Calculated properties

We ran r2SCAN0 on ordered Cs1.5Rb0.5AuP (#6) ((001) in-plane biaxial strain of -1.5%) and found that its calculated bandgap is 2.08 eV.

We ran HSE on SrLaIr4 (#216) and found that its calculated bandgap is 0.00 eV.

When Rh2PdZn3 (#123) (ε_biax = +1% in the (100) plane, all other strains zero) is calculated with HSE, the calculated bandgap is 0.00 eV.

When ordered Zr0.25Ti0.75Se2 (#166) is calculated with r2SCAN+rVV10, the calculated bandgap is 0.00 eV.

We ran HSE on TiCu (#47) (same cell size and shape as TiIr) and found that its calculated bandgap is 0.00 eV.

We ran DD-RSH-CAM on silver aluminum diselenide (AgAlSe2) (#166) and found that its calculated bandgap is 2.04 eV. In the lab, AgAlSe2 (chalcopyrite, I-42d) shows a band gap of 2.55 eV.

We ran HSE06+D3(BJ) on HfMoS3Te (#156) (pressure: 0.5 GPa) and found that its calculated bandgap is 0.00 eV.

When VTa2NbC4 (#47) is calculated with PBEsol+DMFT, the calculated bandgap is 0.00 eV.

We ran HSE on ordered CdAlSi0.5Ge0.5N3 (#1) and found that its calculated bandgap is 3.08 eV.

We ran HISS on ordered NaSn0.5Ge0.5Br3 (#146) (remark: doubtful: the cell's symmetry or starting geometry may have kept it from a lower structure) and found that its calculated bandgap is 2.48 eV.

When Ti7MnGe4 (#12) ((001) in-plane biaxial strain of +1.6%) is calculated with r²SCAN, the calculated bandgap is 0.00 eV.

When zinc silicon nitride (ZnSiN2) (#160) ((10-10) in-plane biaxial strain of -0.5%) is calculated with mTASK, the calculated bandgap is 1.87 eV.

We ran vdW-DF-cx on SbInS3 (#11) and found that its calculated bandgap is 0.73 eV.

We ran HSE on ordered Mg0.4Hg0.2Zn0.4S (#160) and found that its calculated bandgap is 2.21 eV.

We ran HSE on ordered NaSn0.5Ge0.5Cl3 (#146) (uniaxial ε_[1-100] = -1.5%, ε_⊥ = 0) and found that its calculated bandgap is 4.55 eV.

We ran DSH on MgCd2Zn3S6 (P3m1) and found that its calculated bandgap is 3.32 eV.

When LaZnGe (P6/mmm) is calculated with vdW-DF-C09, the calculated bandgap is 0.00 eV.

We ran DD-PBE0 on CsLiS (#187) and found that its calculated bandgap is 3.94 eV.

We ran evGW@r2SCAN on K2Mg3GeP4 (#21) and found that its calculated bandgap is 2.27 eV.

We ran WC on silicon(IV) selenide (SiSe2) (#122) ((001) in-plane biaxial strain of +1.2%) and found that its calculated bandgap is 2.27 eV. In the lab, unstrained SiSe2 (phase not stated) shows a band gap of 2.4 eV.

We ran r2SCANh on Na5H4F (#12) and found that its calculated bandgap is 5.15 eV.

When TiAg2In (#216) (same cell size and shape as ZrAg2In) is calculated with r²SCAN, the calculated bandgap is 0.00 eV.

We ran HSE on HfZr2Pt3In3 (Amm2) and found that its calculated bandgap is 0.00 eV.

We ran HSEsol on Hf2N2S (#164) (pressure: 2 GPa) and found that its calculated bandgap is 1.64 eV.